Calculations on a Ga atom (bonded to 4 O; to 5 O without the defect; 2.39 Å from the defect) at an O vacancy (charge 0; the missing O was bonded to 3 Ga; nearest metals Ga at 1.5 Å, Ga at 1.6 Å, Ga at 2.4 Å, In at 3.4 Å and Ga at 3.4 Å) in amorphous In-Ga-O with In:Ga = 1:1 with DFT-r2SCAN (remark: such values missed their lab check; a learned potential made the glass) yield a quadrupole coupling C_Q of ⁷¹Ga of 18.3 MHz and a field-gradient asymmetry η of 0.49. With RPBE//rev-vdW-DF2, we obtain for the bond-breaking step HCOOH* → HCOO* + hydrogen adatom on molybdenum (110) with a preadsorbed CO density of 7.1 nm⁻² (1.12 nm² cell) (remark: the layer rearranges into a higher form than its reference, and a lower one may exist; any barrier to entering the layer is left out) an energy of the transition state relative to the gas-phase reactant of 0.24 eV. With DFT-HSE06, we obtain for Si_As-Cu_Ga in zinc blende gallium arsenide (in its lowest form at each charge) (remark: the pair may not be bound; a charge isn't stable at this strain) a change in formation energy at a hydrostatic volume change of +1.5% (charge -3, Fermi level at the valence band top) of 3 meV, a change in formation energy at +2% biaxial strain in the (001) plane in the most favourable orientation (charge -3, Fermi level at the valence band top) of -424 meV, a change in formation energy at -1% strain under uniaxial stress along [110] in the most favourable orientation (charge -3, Fermi level at the valence band top) of -183 meV and a change in formation energy at +1% strain under uniaxial stress along [110] in the most favourable orientation (charge -3, Fermi level at the valence band top) of -103 meV. With DFT-r2SCAN, we obtain for an O atom (bonded to 2 In, 1 Ga and 1 Zn; 2.50 Å from the defect) at interstitial H (charge -1; as H on metal; nearest metals Ga at 1.7 Å, Ga at 1.9 Å, Ga at 2.8 Å, Ga at 2.9 Å and In at 3.3 Å) in amorphous In-Ga-Zn oxide (In:Ga:Zn = 3:2:1) (remark: not checked against measurements; a learned potential made the glass; usually not the lowest form at this charge; without the cell's charged background, about 0.2 eV higher per unit of positive charge; with the core hole its sign may differ) an initial-state O 1s binding-energy shift (relative to its element's mean in the defect-free film) of -0.28 eV and an initial-state O 1s binding-energy shift (relative to the same atom without the defect) of -0.17 eV. With DFT-PBEsol, we obtain for the band of the symmetric Hf-Cl stretch of Cl bonded to Hf (one mode per cell) at the reacting site after the step O-H* + HfCl4 → O-HfCl3* + HCl on β-Si₃N₄(0001) surface terminated with 6.0 OH and 6.0 NH per nm² (1.5 nm² cell) (remark: the product may have lower forms) a mean length of the stretching bonds of 2.316 Å. Calculations on the ligand transfer Cl* + CF3COOH → CF3COO* + HCl, which hands CF3COO to a top Hf atom (originally bonded to 4 O and 3 Cl) on chlorinated (1̄11)-oriented slab of monoclinic HfO₂ with 9.2 × 10¹⁴ chlorine atoms per cm² (1.31 nm² cell) with rev-vdW-DF2//r²SCAN+rVV10 (remark: r2SCAN+rVV10 missed its lab check on barriers; a far lower form of the product probably exists; a lower path may exist; includes the strain of a crowded layer) yield a reverse barrier (from the adsorbed products) of 0.95 eV. Calculations on gaseous La(NMe2)3 (name: tris(dimethylamido)lanthanum) with ωB97M-V without VV10//ωB97X-D3(BJ) yield a dipole moment of 0.25 D. Calculations on Hᵢ-C_O in α-alumina (R3̄c, rhombohedral) (net spin 1 μB at charge 0 and 0 μB at charge -1) with DFT-r2SCAN (remark: such energies were too low in their lab check) yield a vertical emission energy if radiative (electron capture at charge 0) of 2.61 eV, a vertical photoionization energy (electron release from charge -1) of 5.63 eV, a vertical emission energy if radiative (hole capture at charge -1) of 1.52 eV and a vertical photoionization energy (hole release from charge 0) of 4.54 eV. Calculations on a ligand-exchange intermediate for W(CH₃)Cl₄(g) + Al(CH₃)₃(g) → W(CH₃)₂Cl₃(g) + Al(CH₃)₂Cl(g) (doublet, with both the old and the new bonds) with PW6B95-D3(BJ)//ωB97X-D3(BJ) (remark: not checked against measurements; strong spin-orbit coupling is left out) yield an enthalpy at 298 K relative to the separated reactants of -85.5 kJ/mol. With transition-state theory on RPBE with PBEsol's prefactor, we obtain for a single Sn adatom at an A step (with a square microfacet) of Ru(0001) (remark: the same calculation in r2SCAN+rVV10 missed its lab check on barriers) a rate per path of hopping along the step's foot (25 °C) of 93000 s⁻¹, a rate per path of hopping along the step's foot (100 °C) of 3e+06 s⁻¹, a rate per path of hopping along the step's foot (250 °C) of 1.5e+08 s⁻¹ and a rate per path of hopping along the step's foot (400 °C) of 1.4e+09 s⁻¹. Calculations on a free-standing 1.87 nm thick (110) film of OsSi (Pm-3m) (9 atomic layers) with DFT-r2SCAN yield a density of states at the Fermi level of 0.283 states/(eV atom). Calculations on the reaction O-AlEt2* + H2 → O-AlHEt* + C2H6 (co-reactant's ligand exchange; following O-H* + AlEt3 → O-AlEt2* + C2H6; the grafted Al is bonded to one O and one OH of the surface) on α-cristobalite SiO₂(101) with a single-silanol density of 4.9 nm⁻² (1.63 nm² cell) with HSE06-D3(BJ)//r²SCAN+rVV10 with a CCSD(T) cluster correction (remark: not checked against measurements; includes a rearrangement after desorption) yield a desorption energy of the gaseous product of -0.40 eV.